Simulation summary

* ZnSnSe [P3m1]: PBEsol density of states within about 0.2 eV of the Fermi level 0.345 states/eV per atom, mean Fermi velocity 8.363 10⁵ m/s, shear modulus (Hill average) 26.23 GPa, Young's modulus (Hill average) 68.43 GPa, elastic constant C11 93.35 GPa, elastic constant C12 29.95 GPa
* NaCaP [P4/nmm]: LC-ωPBE calculated band gap 6.49 eV
* NbMoNi$_{4}$Si$_{6}$ [#6]: r2SCAN volume 13.8 Å³ per atom
* TlBiSTe [#160]: LDA formation energy -0.35 eV per atom
* TiCuIn [P63/mmc]: r2SCAN+SOC density of states within about 0.2 eV of the Fermi level 0.872 states/eV per atom
* MgCdZn2S4 [R3m], -3.6% uniaxial strain along [11-20]: HSE06 calculated smallest direct gap 2.663 eV
* HfTeSe [#12]: HSEsol calculated band gap 0.29 eV
* TaGeSi [#65]: PBEsol volume 15.1 Å³ per atom